First-principles data

Li3Ga2AlO6 in C2/m, (010) surface, 13.0 Å film by PBE+D3(BJ) => electron affinity 2.92 eV
bismuth selenochloride(001) in Pnma, 11.2-Å-thick slab by DFT (PBEsol) => electron affinity 4.31 eV
hexagonal zinc(II) selenide(11-20), 8.0-Å-thick slab by PBE+D3(BJ) => electron affinity 3.60 eV [experiment: ZnSe (F-43m): electron affinity 4.1 eV]
zinc-blende boron nitride(110), 12.7-Å-thick slab by WC => electron affinity 4.14 eV [experiment: BN (cubic, F-43m): electron affinity -0.3 eV]
Ga3As2Sb(100) in C2, 12.4-Å-thick slab by PW91 => electron affinity 3.89 eV
GeBiSbSe4, sheet by r2SCAN+rVV10 (remark: doubtful) => electron affinity 4.76 eV
B3N2P(11-20) in P3m1, 6.9-Å-thick slab by DFT (PBEsol) => electron affinity 4.70 eV
ordered GaSe0.5S0.5 in R3m, ultrathin sheet, 3 monolayers by r2SCAN+D3(BJ) (remark: doubtful) => electron affinity 4.34 eV